| Crystal | Symmetry | Method | Result | measured |
|---|---|---|---|---|
| CoMoF7 | P-1 | HSE06+D3 | calculated lowest direct bandgap 1.81 eV; density 3.93 g/cm3 | - |
| AlCa3Sb3 | Pnma, No. 62 | HSE06 | calculated lowest direct bandgap 0.75 eV | band gap 0.65 eV |
| Si3As2Se3 | P-1 | r2SCAN+rVV10 | calculated lowest direct bandgap 2.23 eV | - |
| Cu2OCl2 | Fddd | r2SCAN+U | calculated lowest direct bandgap 1.63 eV | - |
| CoRh2Te4 | Fd-3m | HSE06 | calculated lowest direct bandgap 0.75 eV | - |
| AlSc2BiTe5 | Pm, No. 6 | r2SCAN+rVV10 | calculated lowest direct bandgap 0.21 eV | - |
| Mn3YO5 | P6_3/mmc, No. 194 | r2SCANh | calculated lowest direct bandgap 1.52 eV; density 4.79 g/cm3; decomposition energy (negative if stable) 19 meV per atom | - |
| ordered Na0.5Li1.5HgO2 | C222, No. 21 | HSE06 | calculated lowest direct bandgap 4.44 eV | - |